formula & case & functional & remark & Δ(E$_{CBM}$ − E$_F$) at the top interface relative to the stoichiometric termination [eV] \\
\hline
Mo/o-Hf$_{0.5}$Zr$_{0.5}$O$_2$/Mo stack in short circuit ((001)-oriented Pca2_1 film, (110)-oriented metal) & 8 cation planes thick, ordered alloy, bcc Mo strained to fit the film, abrupt single-domain model, polarization counted from cubic fluorite, with Ta in place of all the outermost cations and 1/2 O added for each outermost cation at its top interface, polarized toward the top interface & TASK on r²SCAN+rVV10 geometries & not checked against measurements & -0.15 \\
a shorted capacitor of polar (Pca21) Hf0.5Zr0.5O2 (001) between W(110) electrodes & 8 cation planes thick, ordered alloy, bcc W strained to fit the film, abrupt single-domain model, polarization counted from cubic fluorite, with 1 O removed for each outermost cation at its top interface, polarized toward the top interface & TASK on r²SCAN+rVV10 geometries & not checked against measurements & -1.67 \\
a shorted capacitor of polar (Pca21) Hf0.5Zr0.5O2 (111) between Ru(0001) electrodes & 6 cation planes thick, ordered alloy, hcp Ru strained to fit the film, abrupt single-domain model, polarization counted from cubic fluorite, with 1/4 O removed for each outermost cation at its top interface, polarized away from the top interface & PBEsol on r²SCAN+rVV10 geometries & not checked against measurements & -0.14 \\
a shorted capacitor of wurtzite Al0.67Sc0.33N (0001) between Al(111) electrodes & 8 cation planes thick, ordered alloy with zigzag chains of the rarer cation, fcc Al strained to fit the film, abrupt single-domain model, with 1/3 F added for each outermost cation at its top interface, polarized toward the top interface & PBEsol on r²SCAN+rVV10 geometries & not checked against measurements; an electrode reconstructed; an electrode reconstructed in the reference capacitor & -0.41 \\